compound & symmetry & system & functional & calculated energy gap [eV] \\
\hline
C$_{22}$H$_{10}$Cl$_4$N$_2$ & P$\bar{1}$, no. 2 & at 1.5 GPa & HSE06+D3 & 2.04 \\